Computed values

According to DFT (PBEsol), Ir5Pt3 [P4/mmm] (on the lattice of Ir5Rh3) has a lowest optical phonon at the zone centre (negative if imaginary) of 57.99 cm⁻¹.